Computed values

HSE06 run on Au8Ag3, (100) film, about 13 Å thick ({510} on the underlying cubic axes), with Cu for the outermost Au finished: work function = 4.54 eV
r²SCAN run on tetragonal LuBiO4 (I41/a) finished: volume = 12.7 Å³ per atom